Computed values

At the PBEsol level, monoclinic ordered ZnS$_{0.6}$Se$_{0.4}$ (Cm) shows a formation enthalpy of -0.74 eV atom⁻¹. According to PBEsol, monoclinic ordered Cd$_{0.2}$Zn$_{0.8}$O (Cm) (biaxially strained by -0.8% in the (001) plane) has a strain energy of 0.656 meV per atom and an average in-plane normal stress (+ tensile, − compressive) of -0.958 GPa.